Computed values

GaCr3TiSe8 in R3m by DFT (r2SCAN) => Ga–Se nearest-neighbor distance 2.42 Å, Ti–Se nearest-neighbor distance 2.42 Å, Cr–Se nearest-neighbor distance 2.48 Å
Cs3TlCe2Te6 in C2/m by r²SCAN+rVV10 => Ce–Te nearest-neighbor distance 3.10 Å, Tl–Te nearest-neighbor distance 3.36 Å, Cs–Te nearest-neighbor distance 3.68 Å
HfRhAs in Pnma by DFT (r2SCAN) => Rh–As nearest-neighbor distance 2.49 Å, Hf–As nearest-neighbor distance 2.74 Å
Zr2Co5AlB2 in P4/mbm by DFT (r2SCAN) => Co–B nearest-neighbor distance 2.09 Å, Zr–B nearest-neighbor distance 2.53 Å, Co–Al nearest-neighbor distance 2.54 Å